Computed values

Crystal  Case  Theory  Remark  Result
[Ta(H2PO4)2(OH)3(H2O)]⁰(aq)  octahedral, singlet, ligand bound by 2 phosphoryl O, protonated at phosphoryl O ×4; ligand, in any protonation state: phosphate  B3LYP-D4/C-PCM with no outer waters  -  largest harmonic wavenumber 3816 cm^-1
α-quartz SiO2  interstitial Au (Au(i)) diffusion, path: the lowest for long-range travel along one line, charge +1  DFT-HSE06  a rival form or path lies close; not checked against measurements  lowest principal component of the activation elastic dipole tensor, transition state minus the orientation average of the ground state (positive if the crystal expands) -2.4 eV; intermediate principal value of the saddle-point elastic dipole tensor relative to the orientation-averaged ground state (positive = expansive) 0.8 eV; highest principal value of the activation elastic dipole tensor (saddle point minus orientation-averaged ground state, positive for expansion) 4.5 eV
Re-substituted 2H-WSe2 (P63/mmc, 4.17% of W replaced, N_Re = 6.7×10²⁰ cm⁻³)  bulk layered crystal, periodic array of neutral dopants, at the undoped r2SCAN+rVV10 lattice, site symmetry mm2, no spin-orbit coupling  TASK on r2SCAN+rVV10 geometries  not checked against measurements; another form is close in energy, and other methods may prefer it  total magnetic moment per dopant 0.99 μ_B; atom-resolved magnetic moment M(Re) 0.55 μ_B; moment carried by the atoms neighbouring rhenium 0.04 μ_B
reaction Ti(CH3)2(Cp)* → Ti(CH3)2* + (Cp)* on Si-terminated C54-TiSi2(111)  -  harmonic transition-state theory on RPBE//rev-vdW-DF2  the path may rise further; only an estimate, as no saddle converged  log₁₀ of the forward rate constant kf (s⁻¹) at 200 °C -1.9; log₁₀ of the forward rate constant kf (s⁻¹) at 300 °C 0.6; log₁₀ of the forward rate constant kf (s⁻¹) at 400 °C 2.4
gaseous AlCl3  name: aluminium trichloride  B2GP-PLYP-D3(BJ)//ωB97X-D3(BJ)  not checked against measurements  vertical electron affinity 0.09 eV; EA_adiab 1.32 eV; negative-ion vertical detachment energy 2.58 eV
polar o-Hf0.5Zr0.5O2 co-doped on the cation sublattice with Y (6.25%) and Ta (6.25%)  (001) film at +2% biaxial strain, one quasi-random Hf14Zr14Y2Ta2O64 cell, single domain, axis 1 the long one and 3 along the polarization as counted from fluorite  DFT-PBEsol  not checked against measurements  piezoelectric constant e33 -2.15 C m⁻²; piezoelectric constant e31 -3.11 C m⁻²; piezoelectric constant e32 -1.99 C m⁻²; piezoelectric constant e15 -0.60 C m⁻²; piezoelectric constant e24 0.52 C m⁻²
reaction AlF2(NH2)(g) + e⁻ → AlF(NH2)⁺(g) + F(g) + 2e⁻  -  CCSD(T)//ωB97X-D3(BJ)  not checked against measurements  thermochemical onset at 0 K 14.41 eV
AlHI2 on the Al-terminated (110) surface of Al3Ti  -  r2SCAN+rVV10//rev-vdW-DF2  the same calculation in rev-vdW-DF2 missed its lab check  ΔE_ads (negative for stable adsorption) -2.49 eV; formation energy referenced to solid Al and gas-phase HI and H2 -3.94 eV